Calculated properties

[LDA] Ba2CaPbO [P4/mmm] (remark: doubtful: the cell and its end members may not have kept one structure): energy of mixing from Ba3PbO and Ca3PbO in the Pm-3m structure = 68.82 meV/atom